{"compound": "α-Al2O3", "space_group": "R-3c", "system": "Hf on Al's site next to Mg on Al's site, charge -1, spin 1/2, about C3 symmetry, nucleus: O with 3 Al at 1.83 to 1.96 Å and 1 Hf at 2.05 Å, 2.05 Å from the atom with the most spin, mean of 3 alike", "method": "PBEsol on HSE06 geometries", "isotropic ¹⁷O HFCC [MHz]": -1.68, "anisotropic part b of the ¹⁷O hyperfine interaction (A∥ = a_iso + 2b) [MHz]": -2.77, "¹⁷O nuclear quadrupole coupling e²Qq/h [MHz]": 2.49, "atomic spin population (Voronoi partitioning) [electrons]": 0.043}
{"compound": "m-HfO2", "system": "Ca–Ta complex (Ca_Hf–Ta_Hf), charge -2, spin 1/2, about C1 symmetry, nucleus: O with 3 Hf at 2.09 to 2.29 Å and 1 Ta at 2.26 Å, 2.26 Å from the atom with the most spin", "method": "PBEsol on HSE06 geometries", "isotropic ¹⁷O HFCC [MHz]": 0.78, "anisotropic part b of the ¹⁷O hyperfine interaction (A∥ = a_iso + 2b) [MHz]": -3.74, "¹⁷O nuclear quadrupole coupling e²Qq/h [MHz]": -1.17, "atomic spin population (Voronoi partitioning) [electrons]": 0.043}